Computed values

fluorine interstitial (F_i) in a-InGaZnO4 quenched at a rate of 270 K/ps, fluoride when the charge is -1, F bridging Ga, Ga and Zn at 2.05, 2.07 and 2.12 Å respectively, Fermi level at the CB minimum, μ_F taken from ½F2 by HSE06 (relaxed in HSE06) (remark: a learned potential made the glass; not checked against measurements; one site in one model; includes a lasting rearrangement of the glass) => ΔEf (charge -1) -3.26 eV
β-Si3N4 in P63/m, Fe on Si's site, charge +1, spin 5/2, about Cs symmetry, nucleus: N with 2 Si at 1.74 Å and 1 Fe at 1.85 Å, 1.85 Å from the atom with the most spin by DD-PBE0 on HSE06 geometries (remark: a state with opposed spins is lower; not HSE06's ground state) => isotropic hyperfine parameter A_iso of ¹⁴N 2.22 MHz, nitrogen-14 anisotropic hyperfine parameter (A∥ − a)/2 -3.52 MHz, quadrupolar coupling constant CQ for nitrogen-14 3.06 MHz, spin density integrated over the atom's Voronoi cell -0.196 electrons
polar orthorhombic (Pca21) HfO2 with Mg on 6.25% of the cation sites and compensating vacancies on 3.12% of the O sites, (001) film at 0% biaxial strain, one quasi-random Hf30Mg2O62 cell, single domain, axis 1 the long one and 3 along the polarization as counted from fluorite by DFT (LDA) (remark: not checked against measurements) => d33,f along the film normal -2.22 pm/V
bond-breaking step MoF6* → MoF5* + F* on fluorine-precovered molybdenum (110), 7.1 F nm⁻², 1.12 nm² surface supercell by rev-vdW-DF2 (remark: this method missed its lab check on clean surfaces' barriers; the layer rearranges into a higher form than its reference, and a lower one may exist; it may split as it lands; no saddle, as the path falls straight to the products; further bonds break past the saddle; the top lies below the separated reactants or products) => peak energy of the proposed pathway relative to the adsorbed products at infinite separation 1.60 eV
hydrogen-passivated germanium (110) surface outside the reaction site, reaction SiH2Cl2(g) → SiH2Cl* + Cl* (dissociative adsorption) at two bonded surface atoms (bare Ge and bare Ge), surface cell area 1.36 nm² by r2SCAN+rVV10 (remark: not checked against measurements) => adsorption energy prior to reaction, negative for binding -0.36 eV, reaction energy ΔE, separated reactants → product -1.58 eV
the gas-phase dissociative ionization e⁻ + VMe2 → VMe⁺ + CH3 + 2 e⁻ by ωB97M-V//ωB97X-D3(BJ) (remark: not checked against measurements; a structure keeps a stray imaginary mode) => 0 K thermochemical threshold energy 9.14 eV
Mg/O co-doped GaN (8.33% Mg on metal sites, 8.33% O on anion sites) constrained to the flat-layered hexagonal geometry, zero stress, one Ga44Mg4N44O4 special quasirandom structure (SQS) by r2SCAN+rVV10 => ECN(Ga) 3.6, average bond length of Ga 1.945 angstrom, ECN(Mg) 4.3, average bond length of Mg 2.055 angstrom, ECN(N) 3.7, average bond length of N 1.953 angstrom
H elimination from adsorbed cyclo[C(CHC)CCHCHCH] to adsorbed cyclo[C(CHC)CCCHCH] plus adsorbed H on the Al-terminated RuAl(100) surface by harmonic transition-state theory on optB88-vdW//rev-vdW-DF2 (remark: the same calculation in rev-vdW-DF2 missed its lab check on barriers) => log10 kf(200 °C) in s⁻¹ -2.9, log10 kf(300 °C) in s⁻¹ 0.1, log10 kf(400 °C) in s⁻¹ 2.2, log10 of the reverse reaction rate per site in s⁻¹ at unit coverages and 300 °C 1.6